{"formula": "an isolated pair of neutral Mg and Ti atoms", "case": "lowest electronic state found, spin-unrestricted", "xc": "scalar-relativistic r²SCAN", "net number of unpaired spins (1 Å apart)": 4, "net number of unpaired spins (1.1 Å apart)": 4, "net number of unpaired spins (1.2 Å apart)": 4, "net number of unpaired spins (1.5 Å apart)": 4, "net number of unpaired spins (1.6 Å apart)": 4, "net number of unpaired spins (2 Å apart)": 4}
{"formula": "ionization of neutral VOCl₂(OH)(H₂O)₂ in water yielding the VO₂Cl₂⁻ anion, H⁺ and 2 H₂O", "xc": "r²SCAN-D4/SMD//B3LYP-D4 with no outer waters and a literature proton hydration energy", "remark": "the same calculation in ωB97M-V/SMD missed its lab check; the method's mean absolute error on like measurements is 4.0 log units", "pKa at 25 °C": -7.2}
{"formula": "the reaction CH3CH* → CH3* + CH* on Mo(321)", "xc": "RPBE//rev-vdW-DF2", "remark": "not checked against measurements", "reaction energy (each species adsorbed separately) [eV]": -0.83}
{"formula": "amorphous Ga-Zn-O with Ga:Zn = 1:1", "case": "Zn atom (bonded to 4 O; to 5 O without the defect; 2.20 Å from the defect) at an O vacancy (charge 0; the missing O was bonded to 1 Ga and 2 Zn; nearest metals Ga at 1.4 Å, Zn at 1.6 Å, Zn at 2.2 Å, Ga at 3.1 Å and Ga at 3.5 Å)", "xc": "HSE06 on r²SCAN geometries", "remark": "such values missed their lab check; a learned potential made the glass", "quadrupole coupling C_Q of ⁶⁷Zn [MHz]": -26.5}
{"formula": "amorphous 4:2:3 indium-gallium-zinc oxide", "case": "O atom (bonded to 2 In, 1 Ga and 1 Zn at 1.99 to 2.15 Å), undefected host, quenched structure no. 4", "xc": "LAK on r²SCAN geometries", "remark": "such values missed their lab check; a learned potential made the glass", "quadrupole coupling C_Q of ¹⁷O [MHz]": -1.64}
{"formula": "lutetium and tantalum co-doped o-Hf₀.₅Zr₀.₅O₂ (Pbcn), dopant contents 12.5% Lu and 12.5% Ta of cation sites", "case": "cell and ions relaxed to zero stress, single Hf₁₂Zr₁₂Lu₄Ta₄O₆₄ SQS cell", "xc": "HSE06 on r²SCAN+rVV10 geometries", "remark": "not checked against measurements", "energy relative to the polar Pca21 phase [meV per formula unit]": -7.4}
{"formula": "Si(100)-(2×1), with one H on each dimer atom", "case": "Cl atom (bonded to Si of the surface) of reacted SOCl2 (split into ClOS (on Si) and Cl (on Si)), coverage 0.85 per nm²", "xc": "r²SCAN on r²SCAN+rVV10 geometries", "remark": "other products may be lower", "Bader charge of Cl (ground state) [e]": -0.75, "Bader charge of Cl (with the core hole, counting its charge) [e]": -0.02, "adsorbate's gain of Bader electrons with the core hole (which overstates the charge transfer)": 0.24}
{"formula": "gaseous TeO2Cl⁺", "case": "rearranged, cation of: chlorodioxotellurium", "xc": "ωB97M-V//ωB97X-D3(BJ)", "ground-state spin multiplicity": 1}
{"formula": "the gas-phase reaction VBr4 → VBr3 + Br", "xc": "ωB97M-V//PBE0-D3(BJ)", "remark": "unsure, as CCSD(T) disagrees; the program warned about an electronic state", "bond dissociation enthalpy at 298 K [kJ/mol]": 201.5, "Gibbs energy of reaction at 298 K and 1 bar [kJ/mol]": 158, "Gibbs energy of reaction at 500 K and 1 bar [kJ/mol]": 128, "Gibbs energy of reaction at 700 K and 1 bar [kJ/mol]": 97}
{"formula": "free-standing monolayer 1T-HfSe2", "xc": "rev-vdW-DF2", "remark": "such values missed their lab check", "valence band maximum relative to the vacuum level [eV]": -5.69}
{"formula": "the reaction Ru(acac)3* + O* → Ru(CH3C(O)CHC(CH2)O)(acac)2* + OH* on Ru(0001)", "case": "acac: acetylacetonate", "xc": "r²SCAN+rVV10//rev-vdW-DF2", "remark": "the same calculation in rev-vdW-DF2 missed its lab check; an adsorbed state has a lower form, perhaps behind a barrier; the barrier may be too low, as DFT didn't follow the whole path", "activation barrier from the separately adsorbed reactants [eV]": 1.19}
{"formula": "underdense amorphous InGaZnO₄ of density 5.53 g/cm³", "case": "In atom (bonded to 6 O; to 5 O without the defect; 3.83 Å from the defect) at interstitial H (charge -1; as H on metal; nearest metals Ga at 1.7 Å, Zn at 1.8 Å, Zn at 2.1 Å, Zn at 3.3 Å and Ga at 3.7 Å)", "xc": "LAK on r²SCAN geometries", "remark": "such values missed their lab check, which had only other elements; a learned potential made the glass; usually not the lowest form at this charge; includes a lasting rearrangement of the glass; the sign means little, as η is near 1", "quadrupole coupling C_Q of ¹¹⁵In [MHz]": -239}
{"formula": "gas-phase reaction MoO2Br2 → MoO2Br + Br", "xc": "a collision-limit estimate on ωB97M(2)//PBE0-D3(BJ)", "remark": "not checked against measurements", "log10 of an upper bound on the high-pressure rate constant in s⁻¹ (200 °C)": -21.7, "log10 of an upper bound on the high-pressure rate constant in s⁻¹ (300 °C)": -14.9, "log10 of an upper bound on the high-pressure rate constant in s⁻¹ (400 °C)": -10.1}
{"formula": "gaseous Ti(OOH)F3", "xc": "ωB97X-D3(BJ)", "dipole moment [D]": 2.59}
{"formula": "gaseous POI⁻", "case": "doublet, anion of: iodooxophosphorus", "xc": "ωB97X-D3(BJ)", "Hirshfeld charge on the P atom [e]": -0.08, "Hirshfeld charge on the O atom [e]": -0.45, "Hirshfeld charge on the I atom [e]": -0.47, "Hirshfeld spin population on the P atom": 0.71, "Hirshfeld spin population on the O atom": 0.24, "Hirshfeld spin population on the I atom": 0.06}
{"formula": "gas-phase reaction RuCp2 + Si(OH)3(Si(OH)3) → Ru(Si(OH)3)Cp + Si(OH)3(cyclo[CHCHCHCHCH])", "case": "second reactant: a molecular model of an oxygen vacancy, which is an Si-Si bond; surface modeled: silica", "xc": "ωB97X-D3(BJ)", "Si-C distance (new bond in the second product) [Å]": 1.88, "Si-C Mayer bond order (new bond in the second product)": 0.95, "Hirshfeld charge on the Si in the second product [e]": 0.52}